Calculated properties

transition-state theory with Eckart tunneling on PBE0-D3(BJ)//ωB97X-D3(BJ) predicts that the gas-phase protolysis MoCl3F2 + HF → MoCl2F3 + HCl (remark: the same calculation in ωB97M-V missed its lab check on rates; overstated, as the saddle lies below the reactants) has a log10 of the rate constant in cm³ molecule⁻¹ s⁻¹ (100 °C, high-pressure limit) of -13.2, a log10 of the rate constant in cm³ molecule⁻¹ s⁻¹ (200 °C, high-pressure limit) of -13.2, a log10 of the rate constant in cm³ molecule⁻¹ s⁻¹ (300 °C, high-pressure limit) of -13.2 and a log10 of the rate constant in cm³ molecule⁻¹ s⁻¹ (400 °C, high-pressure limit) of -13.1.
transition-state theory with Eckart tunneling on PBE0-D3(BJ)//ωB97X-D3(BJ) predicts that Ti(CH3)Cl3 + SiHCl3 → Ti(SiCl3)Cl3 + CH4 (silylation, gas phase) (remark: not checked against measurements) has a log10 of the rate constant in cm³ molecule⁻¹ s⁻¹ (100 °C, high-pressure limit) of -29.4, a log10 of the rate constant in cm³ molecule⁻¹ s⁻¹ (200 °C, high-pressure limit) of -26.5, a log10 of the rate constant in cm³ molecule⁻¹ s⁻¹ (300 °C, high-pressure limit) of -24.6 and a log10 of the rate constant in cm³ molecule⁻¹ s⁻¹ (400 °C, high-pressure limit) of -23.2.
transition-state theory with Eckart tunneling on PW6B95-D3(BJ)//ωB97X-D3(BJ) predicts that the gas-phase ligand exchange Ir(CH2CHCHCH2)Cp + Al(CH3)3 → Ir(CH2CHCHCH2)(CH3) + Al(CH3)2Cp (remark: not checked against measurements; in ωB97M-V at 300 °C it's limited by the products' separation, so only an upper bound) has a log10 of the rate constant in cm³ molecule⁻¹ s⁻¹ (100 °C, high-pressure limit) of -32.4, a log10 of the rate constant in cm³ molecule⁻¹ s⁻¹ (200 °C, high-pressure limit) of -27.3, a log10 of the rate constant in cm³ molecule⁻¹ s⁻¹ (300 °C, high-pressure limit) of -24.0 and a log10 of the rate constant in cm³ molecule⁻¹ s⁻¹ (400 °C, high-pressure limit) of -22.2.
transition-state theory with Eckart tunneling on ωB97M-V//ωB97X-D3(BJ) predicts that the vapor-phase ligand metathesis of TiF4 with GeH4 giving TiHF3 and GeH3F (remark: not checked against measurements) has a log10 of the rate constant in cm³ molecule⁻¹ s⁻¹ (100 °C, high-pressure limit) of -31.9, a log10 of the rate constant in cm³ molecule⁻¹ s⁻¹ (200 °C, high-pressure limit) of -27.8, a log10 of the rate constant in cm³ molecule⁻¹ s⁻¹ (300 °C, high-pressure limit) of -25.0 and a log10 of the rate constant in cm³ molecule⁻¹ s⁻¹ (400 °C, high-pressure limit) of -23.0.
transition-state theory with Eckart tunneling on r2SCAN-D4//ωB97X-D3(BJ) gives SiCl(CH3)3 + SiHCl → CH3SiHClSiCl(CH3)CH3 (insertion, gas phase) (remark: the same calculation in ωB97M-V missed its lab check on rates; may be far slower at low pressure) a log10 of the rate constant in cm³ molecule⁻¹ s⁻¹ (100 °C, high-pressure limit) of -20.8, a log10 of the rate constant in cm³ molecule⁻¹ s⁻¹ (200 °C, high-pressure limit) of -19.6, a log10 of the rate constant in cm³ molecule⁻¹ s⁻¹ (300 °C, high-pressure limit) of -18.8 and a log10 of the rate constant in cm³ molecule⁻¹ s⁻¹ (400 °C, high-pressure limit) of -18.2.
transition-state theory with Eckart tunneling on r2SCAN-D4//ωB97X-D3(BJ) predicts that the vapor-phase ligand metathesis of InF3 with SiCl(CH3)3 giving InClF2 and SiF(CH3)3 (remark: not checked against measurements; overstated, as the saddle lies below the reactants) has a log10 of the rate constant in cm³ molecule⁻¹ s⁻¹ (100 °C, high-pressure limit) of -9.7, a log10 of the rate constant in cm³ molecule⁻¹ s⁻¹ (200 °C, high-pressure limit) of -10.2, a log10 of the rate constant in cm³ molecule⁻¹ s⁻¹ (300 °C, high-pressure limit) of -10.9 and a log10 of the rate constant in cm³ molecule⁻¹ s⁻¹ (400 °C, high-pressure limit) of -11.4.
transition-state theory with Eckart tunneling on CCSD(T)//ωB97X-D3(BJ) predicts that SnCl2 + SiH2Cl2 → Sn(SiHCl2)Cl + HCl (silylation, gas phase) (remark: not checked against measurements; its basis overbinds saddles with such heavy atoms, so the barrier is probably too low) has a log10 of the rate constant in cm³ molecule⁻¹ s⁻¹ (100 °C, high-pressure limit) of -34.1, a log10 of the rate constant in cm³ molecule⁻¹ s⁻¹ (200 °C, high-pressure limit) of -30.0, a log10 of the rate constant in cm³ molecule⁻¹ s⁻¹ (300 °C, high-pressure limit) of -27.2 and a log10 of the rate constant in cm³ molecule⁻¹ s⁻¹ (400 °C, high-pressure limit) of -25.3.
transition-state theory with Eckart tunneling on CCSD(T)//ωB97X-D3(BJ) gives the protolytic elimination of HBr from BBr3 + CH3CH(CH3)OH to form BBr2OCH(CH3)2 in the gas phase (remark: the same calculation in ωB97M-V missed its lab check on rates; its basis overbinds saddles with such heavy atoms, so the barrier is probably too low) a log10 of the rate constant in cm³ molecule⁻¹ s⁻¹ (100 °C, high-pressure limit) of -15.9, a log10 of the rate constant in cm³ molecule⁻¹ s⁻¹ (200 °C, high-pressure limit) of -15.8, a log10 of the rate constant in cm³ molecule⁻¹ s⁻¹ (300 °C, high-pressure limit) of -15.7 and a log10 of the rate constant in cm³ molecule⁻¹ s⁻¹ (400 °C, high-pressure limit) of -15.6.